First-principles data

ωB97X-D3(BJ) predicts that gaseous SiH2F2 (name: difluorosilane) has a Hirshfeld charge on the Si atom of 0.52 e, a Hirshfeld charge on each H atom of -0.06 e and a Hirshfeld charge on each F atom of -0.20 e.

DFT-r2SCAN predicts that Mo self-diffusion along the coincidence interface of Mo(110) with Ti-terminated TiN(111) (lattices matched 14:13 by surface cells, in-plane rotation 0.8°, TiN lattice strained to fit by 0.2% and -2.7%) (remark: this method missed its lab check; an idealized interface) has an activation energy including any defect formation (along [-111]) of 3.84 eV, an activation energy including any defect formation (along [1-12]) of 3.84 eV and an activation energy in the easiest direction minus the bulk's of -0.57 eV.

B2GP-PLYP-D3(BJ)//ωB97X-D3(BJ) predicts that gaseous ZnMe(OiPr) (name: isopropoxo(methyl)zinc) (remark: not checked against measurements; the ion is at best metastable) has an adiabatic electron affinity of -0.23 eV and an anion vertical detachment energy of 0.89 eV.

DFT-r2SCAN predicts that Cl trapped at a vacancy of N in titanium mononitride (space group Fm-3m) (Cl with 6 Ti and 12 N neighbors) (remark: not checked against measurements; the small cell strains the interstitial, raising its energy) has a binding energy of interstitial Cl to the vacancy (positive if they attract, without zero-point energy) of 7.02 eV and a binding energy of interstitial Cl to the vacancy (positive if they attract, with zero-point energy) of 7.02 eV.

HSE06 (relaxed in HSE06) predicts that a substitutional nitrogen impurity (N_O) in amorphous In-Ga-Zn-O of composition In:Ga:Zn = 1:1:4 (O site originally coordinated by three Zn at 1.91, 1.95 and 1.96 Å and one In at 2.18 Å) (remark: a learned potential made the glass; not checked against measurements, and a related check on crystals missed; the RPA puts such levels lower in energy; one site in one model) has a transition level below conduction band (+1/-1) of 0.84 eV.

transition-state theory on optB88-vdW//r2SCAN+rVV10 gives MoO2Cl2 adsorbed on a full inhibitor layer of (dimethylamino)trimethylsilane (bound by SiMe3(NMe2) + H* → SiC3H9* + C2H7N; 2.7 per nm²) on amorphous MoO3, OH coverage 4.1 nm⁻² (native MoOx model) (surface cell area 1.46 nm², p = 10 Pa) (remark: not checked against measurements; a surface atom is drawn up, over an unknown barrier; one patch of a glass that a learned potential made; with estimated vibrations) a log10 of the equilibrium fractional coverage by the intact molecule, ignoring reactions (400 °C) of -10.5.

r2SCAN+rVV10 predicts that OH/H-terminated Si(100)-(2×1) (one of each per dimer, all OH on the same side of the dimer row) (1.18 nm² periodic slab model) has a highest occupied level of the slab (relative to vacuum) of -4.92 eV and a lowest unoccupied level of the slab (relative to vacuum) of -3.38 eV.

binary-encounter-Bethe (BEB) theory on Hartree-Fock orbitals with an ωB97M-V threshold predicts that gaseous CuCp(CNMe) (name: (cyclopentadienyl)(methyl isocyanide)copper) (remark: not checked against measurements; Hartree-Fock's electronic state may differ from DFT's) has a total electron-impact ionization cross section at 8 eV of 0.431 Å², a total electron-impact ionization cross section at 10 eV of 1.41 Å², a total electron-impact ionization cross section at 12 eV of 2.26 Å², a total electron-impact ionization cross section at 15 eV of 3.84 Å², a total electron-impact ionization cross section at 20 eV of 7.15 Å² and a total electron-impact ionization cross section at 30 eV of 12.7 Å².

DFT-r2SCAN predicts that an In atom (bonded to 5 O; 3.72 Å from the defect) at an O vacancy holding one H (charge +1; as H on metal; the missing O was bonded to 2 Ga and 1 Zn; nearest metals Ga at 1.8 Å, Zn at 1.9 Å, Ga at 2.6 Å, Ga at 2.7 Å and Ga at 3.7 Å) in a-In–Ga–Zn–O with cation ratio In:Ga:Zn = 2:1:1 (remark: such values missed their lab check, which had only other elements; a learned potential made the glass) has a quadrupole coupling C_Q of ¹¹⁵In of 123 MHz and a field-gradient asymmetry η of 0.12.

rev-vdW-DF2//r2SCAN+rVV10 predicts that the reaction O-H* + MoOCl4 → O-MoCl4(OH)* on amorphous SiO2 with 4.1 OH per 100 Å² of surface (1.45 nm² periodic slab model) (remark: r2SCAN+rVV10 missed its lab check on barriers; one patch of a glass that a learned potential made; the slab has a lower form) has an activation barrier (from the adsorbed state) of 0.76 eV and a transition-state energy (relative to the separated reactants) of -0.02 eV.

DFT-PBEsol gives the band of the bend of OH bonded to two Zr (the 2nd highest in wavenumber of 4 such; one mode per cell) at the reacting site after the step O-H* + MoO2Cl2 → O-MoO2Cl* + HCl on hydroxylated monoclinic ZrO2(-111) (bridging OH density 4.5 nm⁻²) (slab model with a cell area of 1.3 nm²) (remark: not checked against measurements; the product may have lower forms) an infrared intensity (per cell, field normal to the surface) of 1.4 km/mol.

DFT-HSE06 gives N on O's site in amorphous In-Ga oxide (In:Ga = 1:1) (at an O site originally bonded to In at 2.05 Å, In at 2.06 Å, In at 2.09 Å) (remark: a learned potential made the glass; not checked against measurements, and a related check on crystals missed; one site in one model) a transition level above valence band (+1/-1) of 2.13 eV.

DFT-HSE06 predicts that an O vacancy near the interface of Al2O3 on Al0.25Ga0.75N(0001) (2.9 Å into the amorphous Al2O3 from interface 2, the N face, (000-1), of Al0.25Ga0.75N against Al2O3, at a site bonded to 3 Al) (remark: one site in one model; this method missed its lab check) has an isotropic Al-27 hyperfine coupling of the atom with the most spin (charge state +1) of 417.2 MHz.

ωB97X-D3(BJ) predicts that SiHCl3 + Zn(C2H5)2 → SiHCl2CH2CH3 + Zn(C2H5)Cl (gas-phase ligand exchange) has a reaction entropy at 298 K and 1 bar of -1.9 J/(mol K) and a zero-point contribution to the reaction enthalpy of 3.5 kJ/mol.

r2SCAN on r2SCAN+rVV10 geometries gives a C atom (bonded to 3 H and C) of intact adsorbed Pt(MeCp)Me3 on bare a-InGaZnO4 surface (areal coverage of 0.86 per square nanometer) (remark: one small patch, and a learned potential made the glass) a Bader charge of C (ground state) of 0.03 e, a Bader charge of C (with the core hole, counting its charge) of -1.11 e and an adsorbate's gain of Bader electrons with the core hole (which overstates the charge transfer) of 0.09.

ωB97M-V/SMD//B3LYP-D4 predicts that the oxidative attack of H2O2 on the In–P bond of the In(OH)2(H2O)–PH2 cluster model of InP in water (microsolvated by 3 additional H2O, c(etchant) = 1 mol/L, oxidation in multiple steps) (remark: this method missed its lab check; probably too high, as this functional overestimates saddles with a long O-O bond; includes the metal's uptake of water; the metal may hold too few waters) has a Gibbs energy of the first transition state relative to the separated reactants (P-O forms, O-O breaks and 2 H transfers, 25 °C) of 112.6 kJ/mol.

RPBE//rev-vdW-DF2 gives C5H5* → cyclo[CCHCHCHCH]* + H* on Al/Ir-terminated IrAl(110) (remark: not checked against measurements) a reaction energy (each species adsorbed separately) of 0.34 eV.

ωB97M-V//PBE0-D3(BJ) gives the gas-phase reaction B(iPr)Cl2 → BCl2 + iPr (remark: not checked against measurements) a bond dissociation enthalpy at 298 K of 420.6 kJ/mol, a Gibbs energy of reaction at 298 K and 1 bar of 366 kJ/mol, a Gibbs energy of reaction at 500 K and 1 bar of 328 kJ/mol and a Gibbs energy of reaction at 700 K and 1 bar of 290 kJ/mol.

ωB97M-V//r2SCAN+rVV10 gives TaCl5 adsorbed on amorphous Si3N4 with 4.3 NH2 and 4.3 NH per nm² (1.16 nm² cell) (remark: not checked against measurements; includes a surface proton's move; one patch of a glass that a learned potential made; the slab has a lower form) a molecular adsorption energy (negative if bound) of -2.10 eV.

PBEsol ΔSCF on r2SCAN geometries predicts that a Hf atom (bonded to 5 O at 2.05 to 2.17 Å and 1 W at 3.32 Å; 2.7 Å into the amorphous HfO2 from the electrode's outer plane) in a stack of amorphous HfO2 layer contacted on both sides by W(110) (remark: atoms' shifts narrowly missed their lab check; one small model of the interface; the stack has a lower, rebuilt form; a final state screened by an electron from the metal, up to 1 eV under the poorly screened one; the oxide's binding energies are probably too high) has a difference of the Hf 4f binding energy from that of gaseous HfF4 (the solid's counted from the Fermi level, and the gas's from the vacuum level) of -8.95 eV.

rev-vdW-DF2 predicts that CH3OH(ads) → CH2OH(ads) + H(ads) on Si-terminated PtSi(011) (axes b < a < c) (remark: this method missed its lab check) has an activation barrier from the adsorbed reactant of 1.48 eV and an energy of the transition state relative to the gas-phase reactant of 0.67 eV.

scalar-relativistic PBE0 gives an isolated system of one neutral fluorine atom and one neutral argon atom (lowest electronic state found, relative to the separated-atom limit) (remark: not checked against measurements) an interaction energy (0.8 Å apart) of 82.08 eV, an interaction energy (0.9 Å apart) of 48.63 eV, an interaction energy (1 Å apart) of 29.87 eV, an interaction energy (1.1 Å apart) of 19.12 eV, an interaction energy (1.2 Å apart) of 12.73 eV and an interaction energy (1.3 Å apart) of 8.668 eV.

rev-vdW-DF2 on r2SCAN+rVV10 geometries gives the reaction La-O + NH3 → La-NH2 + H-O of one molecule with one La-O bond in a-LaAlO3 (single representative site, r(La–O) = 2.33 Å, 7 O on the attacked La, 1 Al + 2 La on the leaving O, angles to the bond 98°/131°) (remark: the same calculation in r2SCAN+rVV10 missed its lab check on reaction energies; a learned potential made the glass; other bonds change too; the search is unsure in glasses with a metal) a reaction energy (from the free gas and the empty glass, negative if favourable) of 1.29 eV.

TASK on r2SCAN geometries gives germanium-doped R3m InGaZnO4 with a dopant concentration of 1.4×10²¹ cm⁻³ (11.1% of the indium sites) (crystal with separate Ga and Zn layers, neutral dopants in a periodic supercell, undoped r2SCAN lattice parameters, without SOC) (remark: not checked against measurements) a band velocity relative to the undoped band's (corrected for the array's band folding, at the Fermi surface) of 0.99, a spectral weight kept by the unfolded band (at the Fermi surface) of 95 %, a share of the band on Ge (at the Fermi surface) of 4.9 % and a share of the band on the replaced atom before doping (at the Fermi surface) of 2.8 %.

PBE0-D3(BJ)/SMD//B3LYP-D4 predicts that the cleavage of the Ge–Si bond by aqueous F⁻ in the Ge(SiH3)(OH)2-SiH3 cluster model of SiGe (direct reaction in 1 M etchant without forming an adduct, 6 extra explicit solvent waters) (remark: this method missed its lab check) has a Gibbs energy of the reactant complex relative to the separated reactants (25 °C) of -0.5 kJ/mol, a Gibbs energy of the first transition state relative to the separated reactants (Ge-F forms and Ge-Si breaks, 25 °C) of 121.8 kJ/mol, a Gibbs energy of the intermediate relative to the separated reactants (with the bond broken and a new group on the center, 25 °C) of 108.6 kJ/mol, a Gibbs energy of the second transition state relative to the separated reactants (H transfer, 25 °C) of 106.5 kJ/mol and a Gibbs energy of the product complex relative to the separated reactants (25 °C) of 24.3 kJ/mol.

PBEsol ΔSCF on HSE06 geometries predicts that a Hf atom (bonded to 7 O at 2.03 to 2.39 Å; 5.1 Å into the amorphous Hf0.5Zr0.5O2 from the SiO2/Hf0.5Zr0.5O2 interface nearest the channel's lower face) in a stack of Hf0.5Zr0.5O2/SiO2 on a (001)-oriented silicon substrate (remark: atoms' shifts narrowly missed their lab check; one small model of the interface; a final state kept from drawing electrons into an empty level; the frozen core made Hf's shifts 21% too large in test molecules) has a core-level Hf 4f binding-energy shift (relative to the mean line inside the amorphous Hf0.5Zr0.5O2) of 0.09 eV, an initial-state part of the Hf 4f shift (relative to the mean line inside the amorphous Hf0.5Zr0.5O2) of 0.13 eV and a final-state (screening) part of the Hf 4f shift (relative to the mean line inside the amorphous Hf0.5Zr0.5O2) of -0.04 eV.

r2SCAN-D4//ωB97X-D3(BJ) gives the reactant complex of the gas-phase oxidative addition Rh(EtCp)(CO) + HCl → RhH(EtCp)Cl(CO) (singlet) (remark: not checked against measurements) an enthalpy at 298 K relative to the separated reactants of -68.2 kJ/mol.

scalar-relativistic MP2 gives an isolated system of one neutral zirconium atom and one neutral thallium atom (lowest electronic state found, relative to the separated-atom limit) (remark: not checked against measurements; lacks spin-orbit coupling, which matters here) an interaction energy (1.8 Å apart) of 11.57 eV, an interaction energy (2 Å apart) of 4.943 eV and an interaction energy (2.4 Å apart) of -0.309 eV.

TASK on r2SCAN geometries gives silicon-doped R3m InGaZnO4 with a dopant concentration of 3.1×10²¹ cm⁻³ (25% of the gallium sites) (crystal with separate Ga and Zn layers, neutral dopants in a periodic supercell, undoped r2SCAN lattice parameters, without SOC) (remark: the same calculation in HSE06 missed its lab check) an optical effective mass of the electrons of 0.694 m_e and a unscreened plasma energy of 2.47 eV.

ωB97M-V//PBE0-D3(BJ) gives the gas-phase reaction GeCl3(iPr-amd) → GeCl3 + iPr-amd (iPr-amd: N,N'-diisopropylacetamidinato) (remark: not checked against measurements) a bond dissociation enthalpy at 298 K of 319.6 kJ/mol, a Gibbs energy of reaction at 298 K and 1 bar of 256 kJ/mol, a Gibbs energy of reaction at 500 K and 1 bar of 211 kJ/mol and a Gibbs energy of reaction at 700 K and 1 bar of 167 kJ/mol.

RPBE//r2SCAN+rVV10 predicts that the removal of one surface atom as SiBr(g) on initially bare Si0.5Ge0.5(100), with buckled dimers (p(2×2)), after adsorbing 1.6 Br per nm² (in-plane supercell area: 1.23 nm2) (remark: not checked against measurements; an upper bound; one random arrangement of the alloy) has a removal energy (at the easiest site found, with any ligands taken from the surface) of 3.94 eV.

HSE06 on r2SCAN geometries gives an O atom (neighbours Ga at 1.91 Å (which has 4 O), Ga at 1.97 Å (5 O), In at 2.23 Å (5 O), In at 2.26 Å (5 O); 2.9 Å from the defect) at an O vacancy (charge +2; the missing O was bonded to 2 In and 1 Ga; nearest metals Ga at 1.8 Å, In at 2.5 Å, In at 2.6 Å, In at 2.9 Å and In at 3.4 Å) in amorphous indium-gallium oxide (2:1 In:Ga) (remark: such values missed their lab check; a learned potential made the glass; includes a lasting rearrangement of the glass) a quadrupole coupling C_Q of ¹⁷O of -3.10 MHz and a field-gradient asymmetry η of 0.21.